First-principles data

vanadium disulfide, nanosheet, biaxial in-plane strain ε = +0.8%
functional: PBEsol
energy relative to the unstrained cell: 1.148 meV/atom
mean in-plane stress, positive in tension: 0.879 N/m

Co2AgCu2 (space group R-3m), +2.4% biaxial strain in the (0001) plane, other dimensions held
functional: PET-OMat-S (machine-learned potential)
energy relative to the unstrained cell: 15.06 meV/atom
mean in-plane stress, positive in tension: 7.361 GPa

intermetallic NiAgAl2 (space group R3m), (0001) biaxial strain, ε = -3%
functional: PBEsol
remark: doubtful
energy relative to the unstrained cell: 19.98 meV/atom

magnesium cadmium oxide Mg2CdO3 (space group Immm), biaxially strained by +3% in the (001) plane, cell otherwise fixed
functional: PET-OMat-S+D3(BJ) (machine-learned potential)
energy relative to the unstrained cell: 19.80 meV/atom
mean in-plane stress, positive in tension: 9.088 GPa